Computed values

Crystal & Method & Remark & Result \\
\hline
cubic lanthanum nitride (100) on a tetragonal Cu2CdSiTe4(001) substrate & r2SCAN+rVV10 with HSE06 band edges & - & valence-band edge of LaN above that of Cu2CdSiTe4 -0.39 eV; conduction-band edge of LaN above that of Cu2CdSiTe4 -0.89 eV \\
trigonal InSiTe3(0001) on a hexagonal indium nitride (0001)A substrate & r2SCAN+rVV10 with HSE06 band edges & - & valence-band edge of InSiTe3 above that of InN 0.96 eV; conduction-band edge of InSiTe3 above that of InN 1.15 eV \\
tetragonal cadmium tin arsenide (110) on a cubic cadmium selenide (110) substrate & r2SCAN+rVV10 with dielectric-dependent hybrid r2SCAN band edges & not checked against measurements & valence-band edge of CdSnAs2 above that of CdSe 1.03 eV; conduction-band edge of CdSnAs2 above that of CdSe -0.54 eV \\
cubic cesium lead chloride (110) on a cubic lanthanum hafnate (110) substrate & r2SCAN+rVV10 with HSE06 band edges & - & valence-band edge of CsPbCl3 above that of La2Hf2O7 2.17 eV \\
orthorhombic Sr2SnS4(010) on an orthorhombic barium zinc oxysulfide (010) substrate & r2SCAN+rVV10 with HSE06 band edges & - & valence-band edge of Sr2SnS4 above that of BaZnOS 0.40 eV; conduction-band edge of Sr2SnS4 above that of BaZnOS 0.60 eV \\
chalcopyrite CuBS2(110) on a tetragonal lanthanum copper oxysulfide (001) substrate & r2SCAN+rVV10 with HSE06 band edges & - & valence-band edge of CuBS2 above that of LaCuOS -0.60 eV; conduction-band edge of CuBS2 above that of LaCuOS -0.72 eV \\
P63mc AlN(11-20) on I222 Ag2BaSnSe4(001) & r2SCAN+rVV10 with HSE06 band edges & - & valence-band edge of AlN above that of Ag2BaSnSe4 -1.89 eV; conduction-band edge of AlN above that of Ag2BaSnSe4 2.88 eV \\
cubic magnesium stannide (111) on a tetragonal Ba4Sb2O(101) substrate & r2SCAN+rVV10 with HSE06 band edges & - & valence-band edge of Mg2Sn above that of Ba4Sb2O 0.57 eV; conduction-band edge of Mg2Sn above that of Ba4Sb2O -0.34 eV \\
Pna21 ZnGeN2(010) on Fd-3m Ca2Ta2O7(100) & r2SCAN+rVV10 with HSE06 band edges & - & valence-band edge of ZnGeN2 above that of Ca2Ta2O7 -0.25 eV; conduction-band edge of ZnGeN2 above that of Ca2Ta2O7 -0.70 eV \\
C2/m Al2O3(100) on Pca21 Bi2MoO6(110) & r2SCAN+rVV10 with HSE06 band edges & - & valence-band edge of Al2O3 above that of Bi2MoO6 -0.40 eV; conduction-band edge of Al2O3 above that of Bi2MoO6 3.19 eV \\
cubic zinc selenide (110) on a tetragonal AlGaAs2(100) [zincblende (110)] substrate & HSE06 hybrid DFT & not checked against measurements & valence-band edge of ZnSe above that of AlGaAs2 -0.90 eV; conduction-band edge of ZnSe above that of AlGaAs2 -0.32 eV \\
fluorite calcium fluoride (111) on a fluorite-type mercuric fluoride (111) substrate & r2SCAN+rVV10 with HSE06 band edges & - & valence-band edge of CaF2 above that of HgF2 -0.99 eV; conduction-band edge of CaF2 above that of HgF2 6.02 eV \\